Relaxed structures from a DFT study of Fe on Al's site at the Al core of the 30° Shockley partial in AlAs (F-43m)

They can include metastable forms and reference structures, such as a clean host or a free molecule. Learned potentials proposed many of the starting structures, and made any amorphous part.

The defect in the dipole's cell (Al287As288Fe, charge +1, net moment 4 μB), relaxed in r2SCAN:
576
Lattice="21.4726 -19.6914 0.9582 20.3661 19.6914 -0.876 0 0 16.0645" pbc="T T T"
As 12.511 9.419 -0.375
Al 14.848 10.229 -0.255
Al 28.768 10.236 -0.311
As 17.215 6.145 -0.203
As 24.184 6.134 -0.168
Al 19.539 6.955 -0.169
Al 26.493 6.953 -0.225
As 19.512 9.413 -0.188
As 26.463 9.407 -0.232
Al 21.832 10.227 -0.181
As 14.874 12.694 -0.235
As 21.833 12.685 -0.15
Al 17.207 13.511 -0.16
Al 24.147 13.501 -0.179
As 21.944 2.857 -0.084
Al 17.284 3.69 -0.134
Al 24.252 3.678 -0.108
As 17.27 15.973 -0.074
As 24.169 15.96 -0.105
Al 15.237 0.419 0.041
Al 22.073 0.403 0.043
Al 19.606 16.807 -0.05
As 12.993 -0.459 0.126
Al 26.916 -2.862 0.24
Al 13.015 -2.922 0.28
As 29.34 -6.954 0.389
As 31.692 -3.596 0.386
Al 10.743 -6.306 0.463
Al 31.667 -6.087 0.48
As 10.778 -3.895 0.469
As 8.401 -7.014 0.593
Al 6.101 -2.899 0.708
Al 34.064 -2.857 0.783
As 6.149 -0.426 0.848
Al 3.91 0.446 0.952
As 34.32 -0.42 1.101
As 41.274 -0.42 1.059
Al 38.976 0.415 1.118
As 4.236 2.889 1.201
Al 6.596 3.688 1.27
Al 34.577 3.784 1.441
As 6.652 6.148 1.373
As 34.598 6.224 1.496
Fe 32.252 0.669 1.614
Al 8.998 6.933 1.555
Al 11.344 10.26 1.611
As 11.44 2.821 1.665
As 32.275 3.049 1.658
As 13.706 6.141 1.71
Al 29.954 7.009 1.66
As 29.939 9.454 1.68
As 9.595 -0.612 1.754
Al 13.763 3.682 1.786
Al 27.706 3.699 1.827
As 20.705 6.136 1.847
As 27.66 6.154 1.779
Al 16.037 6.956 1.792
Al 23.02 6.952 1.837
As 16.02 9.417 1.765
As 22.99 9.408 1.823
Al 18.349 10.23 1.819
Al 25.304 10.222 1.784
As 18.363 12.691 1.849
As 25.297 12.677 1.813
As 18.456 2.864 1.896
As 25.415 2.859 1.907
Al 20.773 3.68 1.91
Al 20.687 13.51 1.868
As 20.739 15.971 1.95
Al 23.059 16.805 1.93
Al 25.571 0.404 2.027
As 16.305 -0.413 2.104
As 23.265 -0.419 2.054
As 30.179 -0.408 2.087
Al 11.786 0.406 2.054
Al 18.608 0.412 2.059
As 18.765 -16.814 2.193
Al 21.081 -15.982 2.16
As 21.145 -13.523 2.241
As 21.082 -3.688 2.185
Al 16.438 -2.869 2.211
Al 23.399 -2.874 2.191
Al 16.543 -12.673 2.296
Al 23.468 -12.705 2.252
As 16.536 -10.222 2.327
As 23.491 -10.244 2.282
Al 18.85 -9.412 2.282
Al 25.819 -9.431 2.327
As 18.824 -6.957 2.267
As 25.812 -6.969 2.302
Al 14.18 -6.162 2.349
Al 21.141 -6.144 2.252
As 14.139 -3.704 2.307
As 28.107 -3.69 2.286
Al 30.433 -2.844 2.338
Al 28.14 -6.153 2.373
Al 9.563 -3.014 2.395
As 30.494 -10.279 2.471
Al 11.893 -9.446 2.461
As 11.88 -7 2.495
As 32.835 -6.95 2.518
Al 7.238 -6.204 2.611
Al 35.178 -6.166 2.722
As 7.253 -3.754 2.666
Al 7.499 0.417 2.735
As 35.23 -3.698 2.801
Al 37.583 -2.881 2.894
As 2.841 -0.422 2.969
Al 0.552 0.422 3.023
As 37.77 -0.418 3.098
Al 35.479 0.441 3.116
As 7.819 2.826 3.264
As 35.676 2.892 3.419
Al 33.436 7 3.528
Al 10.188 3.593 3.606
As 10.181 6.076 3.592
As 12.512 9.416 3.643
Al 31.096 3.812 3.652
As 31.107 6.243 3.667
Al 12.51 6.939 3.696
Al 28.776 10.25 3.699
As 14.943 2.859 3.834
As 28.849 2.888 3.85
As 17.211 6.136 3.814
As 24.187 6.139 3.845
Al 19.536 6.951 3.848
Al 26.494 6.966 3.789
As 19.514 9.411 3.828
As 26.468 9.42 3.783
Al 14.846 10.234 3.762
Al 21.835 10.228 3.835
As 14.866 12.702 3.783
Al 24.163 13.511 3.837
As 21.944 2.859 3.928
Al 17.275 3.678 3.886
Al 24.247 3.683 3.905
As 21.845 12.69 3.865
Al 17.201 13.512 3.856
As 17.255 15.975 3.941
As 24.217 15.975 3.909
Al 22.092 0.405 4.046
Al 28.964 0.436 4.014
Al 19.589 16.805 3.966
As 19.795 -0.418 4.06
As 26.691 -0.425 4.081
Al 15.084 0.411 4.079
As 22.224 -16.809 4.163
Al 17.623 -15.979 4.215
Al 24.555 -15.981 4.175
As 17.607 -3.694 4.215
As 24.576 -3.696 4.223
Al 19.913 -2.873 4.184
As 12.746 -0.426 4.19
As 17.672 -13.518 4.292
As 24.626 -13.522 4.264
Al 19.989 -12.698 4.257
Al 26.959 -12.71 4.33
As 20.002 -10.238 4.288
As 26.992 -10.245 4.349
Al 15.375 -9.425 4.348
Al 22.323 -9.424 4.287
As 15.353 -6.972 4.34
As 22.306 -6.964 4.269
Al 24.63 -6.155 4.296
Al 17.662 -6.15 4.278
Al 12.957 -2.881 4.3
Al 26.898 -2.879 4.259
As 13.067 -10.252 4.437
As 29.336 -6.957 4.407
As 31.684 -3.619 4.408
Al 29.327 -9.434 4.456
Al 10.688 -6.145 4.487
Al 31.667 -6.11 4.5
As 10.644 -3.655 4.499
As 8.393 -6.99 4.607
Al 6.174 -2.898 4.72
Al 34.047 -2.885 4.804
As 6.435 -0.432 4.814
Al 4.094 0.414 4.939
As 34.32 -0.42 5.136
As 41.2 -0.421 5.078
Al 38.906 0.422 5.134
As 4.267 2.871 5.209
Al 6.615 3.677 5.27
As 6.662 6.141 5.377
Al 32.224 0.667 5.491
Al 34.592 3.768 5.461
As 34.587 6.209 5.524
Al 9.003 6.933 5.565
Al 11.346 10.259 5.629
As 11.397 2.791 5.706
As 32.262 3.045 5.657
As 13.694 6.122 5.731
Al 29.942 7.022 5.687
As 29.935 9.462 5.694
Al 13.741 3.656 5.812
Al 27.683 3.709 5.85
As 27.65 6.161 5.795
Al 16.03 6.946 5.807
As 16.018 9.41 5.778
As 22.99 9.405 5.84
Al 18.347 10.226 5.832
Al 25.303 10.217 5.802
As 25.293 12.671 5.834
As 18.462 2.863 5.91
As 25.397 2.862 5.924
Al 20.777 3.679 5.927
As 20.707 6.135 5.862
Al 23.022 6.949 5.854
As 18.365 12.688 5.859
Al 20.689 13.51 5.878
Al 23.064 16.81 5.93
Al 18.623 0.41 6.043
As 20.744 15.971 5.953
As 16.326 -0.42 6.057
As 23.225 -0.426 6.08
As 30.167 -0.413 6.053
Al 25.515 0.407 6.062
As 18.747 -16.811 6.213
Al 21.069 -15.981 6.179
As 21.074 -3.693 6.207
Al 16.438 -2.875 6.21
Al 23.388 -2.879 6.212
As 21.138 -13.521 6.258
Al 16.534 -12.682 6.316
Al 23.462 -12.698 6.27
As 23.489 -10.239 6.298
Al 18.845 -9.418 6.302
Al 25.818 -9.428 6.346
As 18.818 -6.962 6.29
As 25.813 -6.965 6.319
Al 14.184 -6.168 6.348
Al 21.135 -6.15 6.272
As 14.14 -3.712 6.284
As 28.107 -3.681 6.305
Al 11.659 0.392 6.273
As 16.529 -10.229 6.35
Al 11.892 -9.451 6.444
As 11.882 -7.006 6.44
Al 28.143 -6.15 6.393
Al 30.442 -2.867 6.365
As 30.495 -10.281 6.486
As 32.835 -6.952 6.54
Al 7.234 -6.216 6.64
Al 9.537 -3.01 6.632
Al 35.175 -6.154 6.742
As 7.231 -3.77 6.72
As 35.216 -3.682 6.833
Al 37.576 -2.881 6.915
As 2.864 -0.414 6.91
Al 0.566 0.423 6.985
Al 7.37 0.442 6.956
As 37.729 -0.416 7.128
Al 35.435 0.448 7.246
As 9.542 -0.604 7.255
As 7.781 2.861 7.301
As 35.657 2.898 7.459
Al 10.166 3.611 7.636
As 10.173 6.089 7.611
Al 33.425 7.015 7.554
Al 31.086 3.79 7.707
As 31.106 6.229 7.672
Al 12.508 6.942 7.713
As 12.513 9.418 7.66
Al 28.767 10.237 7.719
As 14.967 2.861 7.847
As 17.217 6.143 7.829
Al 26.49 6.956 7.816
As 19.513 9.412 7.844
As 26.462 9.409 7.802
Al 14.848 10.232 7.774
As 14.873 12.7 7.792
As 28.833 2.891 7.855
Al 17.286 3.688 7.899
Al 24.247 3.679 7.933
As 24.182 6.135 7.866
Al 19.541 6.954 7.864
Al 21.833 10.225 7.851
As 21.834 12.684 7.881
Al 17.208 13.512 7.868
Al 24.148 13.5 7.853
As 17.271 15.974 7.948
As 24.17 15.959 7.926
Al 28.962 0.448 8.022
As 21.941 2.856 7.951
Al 19.606 16.808 7.976
As 19.758 -0.415 8.087
As 26.689 -0.421 8.07
Al 15.24 0.418 8.074
Al 22.065 0.401 8.077
As 22.229 -16.81 8.169
Al 17.61 -15.98 8.238
Al 24.562 -15.983 8.178
As 17.588 -3.688 8.233
As 24.575 -3.696 8.238
Al 19.899 -2.871 8.202
As 12.995 -0.458 8.159
As 17.668 -13.521 8.311
As 24.628 -13.524 8.27
Al 19.985 -12.701 8.275
Al 26.964 -12.72 8.339
As 20.002 -10.241 8.305
Al 22.322 -9.426 8.305
As 22.306 -6.967 8.285
Al 24.629 -6.155 8.313
Al 17.65 -6.146 8.296
Al 13.015 -2.922 8.312
Al 26.894 -2.873 8.281
As 26.994 -10.252 8.363
Al 15.364 -9.419 8.366
As 15.337 -6.963 8.36
As 29.337 -6.959 8.425
As 31.689 -3.614 8.433
As 13.047 -10.225 8.455
Al 29.328 -9.437 8.471
Al 10.743 -6.306 8.495
Al 31.666 -6.103 8.519
As 10.779 -3.895 8.501
As 8.401 -7.013 8.624
Al 6.102 -2.899 8.74
Al 34.045 -2.822 8.845
As 6.15 -0.426 8.877
Al 3.912 0.447 8.978
As 41.26 -0.418 9.073
Al 38.958 0.416 9.127
As 34.185 -0.367 9.206
As 4.237 2.889 9.233
Al 6.597 3.688 9.303
As 6.653 6.148 9.405
Al 34.54 3.762 9.501
As 34.584 6.206 9.538
Al 8.999 6.934 9.588
Al 11.346 10.26 9.646
As 11.441 2.821 9.697
As 32.234 3.023 9.674
As 13.706 6.14 9.743
Al 29.948 7.016 9.702
As 29.937 9.459 9.711
As 9.596 -0.613 9.787
Al 13.764 3.681 9.819
As 27.658 6.149 9.815
Al 16.038 6.956 9.822
As 16.021 9.416 9.793
Al 18.349 10.23 9.849
Al 25.304 10.222 9.82
As 25.297 12.678 9.846
As 18.458 2.863 9.931
As 25.414 2.86 9.946
Al 20.775 3.679 9.948
Al 27.711 3.692 9.894
As 20.706 6.136 9.881
Al 23.022 6.951 9.875
As 22.991 9.408 9.857
As 18.364 12.691 9.878
Al 20.687 13.511 9.898
As 30.074 -0.434 10.005
As 20.739 15.972 9.976
Al 23.059 16.805 9.959
As 16.308 -0.412 10.138
As 23.247 -0.423 10.092
Al 11.786 0.406 10.086
Al 18.612 0.411 10.096
Al 25.546 0.405 10.079
As 18.755 -16.815 10.222
Al 21.074 -15.984 10.189
As 21.076 -3.691 10.218
Al 16.438 -2.869 10.244
Al 23.392 -2.877 10.228
As 21.141 -13.525 10.272
Al 16.528 -12.683 10.334
Al 23.466 -12.707 10.284
As 23.488 -10.246 10.314
Al 18.844 -9.418 10.316
As 18.82 -6.961 10.3
As 25.807 -6.973 10.334
Al 21.137 -6.148 10.286
As 14.14 -3.704 10.34
As 28.091 -3.696 10.321
Al 32.206 0.672 10.347
As 16.53 -10.23 10.361
Al 25.816 -9.434 10.36
Al 14.181 -6.162 10.382
Al 28.135 -6.156 10.409
Al 9.563 -3.014 10.427
Al 30.411 -2.844 10.365
As 30.495 -10.279 10.504
Al 11.893 -9.446 10.496
As 11.88 -7 10.527
As 32.839 -6.951 10.554
Al 7.238 -6.204 10.644
Al 35.182 -6.161 10.75
As 7.253 -3.754 10.698
As 35.241 -3.697 10.827
Al 7.498 0.416 10.767
Al 37.595 -2.884 10.923
As 2.842 -0.421 10.992
Al 0.553 0.423 11.04
As 37.814 -0.427 11.116
Al 35.517 0.385 11.197
As 7.818 2.826 11.296
As 35.666 2.862 11.458
Al 10.188 3.592 11.639
As 10.181 6.076 11.625
Al 33.432 7.004 11.57
Al 31.142 3.828 11.725
As 31.104 6.259 11.699
Al 12.51 6.939 11.729
As 12.512 9.416 11.677
Al 28.776 10.251 11.734
As 17.21 6.137 11.846
Al 26.499 6.962 11.829
As 26.47 9.418 11.817
Al 14.847 10.23 11.79
As 14.87 12.695 11.809
As 14.943 2.859 11.867
As 28.89 2.861 11.881
Al 17.275 3.678 11.919
Al 24.256 3.68 11.948
As 24.19 6.137 11.881
Al 19.536 6.953 11.881
As 19.513 9.412 11.861
Al 21.834 10.23 11.868
As 21.843 12.692 11.897
Al 17.203 13.509 11.887
Al 24.161 13.513 11.869
As 24.215 15.978 11.941
As 21.95 2.859 11.966
As 17.262 15.97 11.971
Al 19.593 16.804 11.996
As 19.8 -0.416 12.1
As 26.696 -0.422 12.112
Al 15.084 0.411 12.112
Al 22.099 0.405 12.093
Al 28.996 0.386 12.057
As 22.223 -16.808 12.19
Al 17.604 -15.986 12.246
Al 24.554 -15.98 12.205
As 17.608 -3.693 12.248
Al 19.914 -2.871 12.219
As 12.747 -0.426 12.223
As 17.669 -13.523 12.324
As 24.627 -13.521 12.294
Al 19.985 -12.701 12.289
As 20.001 -10.241 12.32
Al 22.322 -9.425 12.319
As 22.305 -6.966 12.301
Al 24.629 -6.155 12.329
Al 17.663 -6.148 12.311
As 24.574 -3.697 12.257
Al 12.957 -2.88 12.332
Al 26.894 -2.872 12.299
Al 26.96 -12.707 12.361
As 26.995 -10.242 12.38
Al 15.376 -9.423 12.382
As 15.354 -6.97 12.373
As 29.344 -6.949 12.438
As 31.706 -3.59 12.428
As 13.07 -10.248 12.471
Al 29.33 -9.427 12.488
Al 10.688 -6.144 12.519
Al 31.673 -6.083 12.527
As 10.644 -3.654 12.532
As 8.393 -6.989 12.64
Al 6.172 -2.897 12.752
Al 34.089 -2.856 12.841
As 6.431 -0.431 12.846
Al 32.293 0.669 12.947
Al 4.089 0.415 12.968
As 41.23 -0.423 13.102
As 34.441 -0.444 13.24
Al 38.945 0.42 13.155
As 4.265 2.871 13.239
Al 6.613 3.677 13.301
As 6.662 6.141 13.409
Al 34.576 3.763 13.495
As 34.598 6.209 13.555
Al 9.003 6.934 13.597
As 11.396 2.791 13.738
As 32.29 3.004 13.7
Al 29.946 7.024 13.721
As 29.936 9.465 13.729
Al 11.344 10.265 13.659
Al 13.74 3.656 13.844
As 13.694 6.122 13.763
As 27.66 6.147 13.828
Al 16.029 6.947 13.839
As 16.017 9.41 13.81
Al 25.303 10.219 13.834
As 18.462 2.864 13.943
Al 27.721 3.686 13.877
As 20.707 6.136 13.895
Al 23.023 6.95 13.887
As 22.989 9.406 13.872
Al 18.346 10.227 13.865
As 18.363 12.689 13.894
As 25.292 12.672 13.866
Al 20.687 13.511 13.912
As 25.421 2.859 13.96
Al 20.778 3.68 13.96
As 20.742 15.973 13.988
Al 23.062 16.811 13.964
As 16.326 -0.418 14.09
As 23.254 -0.42 14.124
As 30.298 -0.356 14.054
Al 18.623 0.411 14.079
Al 25.557 0.404 14.11
As 18.751 -16.81 14.236
Al 21.07 -15.979 14.206
As 21.08 -3.689 14.241
Al 16.439 -2.873 14.243
Al 23.396 -2.875 14.247
As 21.142 -13.52 14.288
Al 16.538 -12.678 14.348
Al 23.464 -12.696 14.301
As 23.492 -10.236 14.33
Al 18.848 -9.414 14.335
As 18.822 -6.958 14.322
As 25.82 -6.959 14.35
Al 21.139 -6.146 14.305
As 14.141 -3.71 14.317
As 28.127 -3.668 14.33
Al 11.656 0.392 14.304
As 16.535 -10.226 14.382
Al 25.821 -9.423 14.378
Al 14.185 -6.166 14.381
Al 28.15 -6.135 14.421
Al 30.454 -2.796 14.367
As 30.496 -10.279 14.517
Al 11.893 -9.448 14.476
As 11.882 -7.003 14.473
As 32.835 -6.946 14.568
Al 7.234 -6.216 14.673
Al 9.535 -3.011 14.665
Al 35.182 -6.171 14.771
As 7.23 -3.77 14.753
As 35.24 -3.713 14.855
Al 37.59 -2.883 14.948
As 2.866 -0.413 14.947
Al 0.568 0.423 15.024
Al 7.366 0.441 14.989
As 37.828 -0.427 15.162
Al 35.551 0.432 15.244
As 9.539 -0.604 15.287
As 7.779 2.861 15.333
As 35.684 2.892 15.48
As 10.172 6.089 15.643
Al 33.43 7.021 15.575
Al 10.165 3.61 15.669
Al 31.137 3.781 15.715
As 31.116 6.227 15.702
Al 12.506 6.943 15.744
As 14.965 2.861 15.879
As 28.876 2.886 15.894
As 19.764 -0.413 16.119
As 26.781 -0.407 16.113
Al 29.097 0.439 16.053
As 22.228 -16.809 16.2
Al 24.561 -15.983 16.21
Al 19.902 -2.868 16.234
Al 17.623 -15.977 16.268
As 17.679 -13.517 16.341
As 24.629 -13.523 16.302
Al 19.993 -12.696 16.307
As 20.008 -10.237 16.337
Al 22.328 -9.42 16.336
As 22.314 -6.96 16.317
Al 17.652 -6.143 16.328
Al 24.638 -6.146 16.343
As 17.591 -3.685 16.266
As 24.591 -3.686 16.27
Al 26.965 -12.718 16.371
As 26.995 -10.25 16.394
Al 15.367 -9.415 16.396
As 15.339 -6.96 16.392
As 13.051 -10.219 16.485
Al 29.329 -9.432 16.502
